Computed values

orthorhombic TaLu3O7 (space group C222_1); r²SCANh; energy of formation -3.69 eV per atom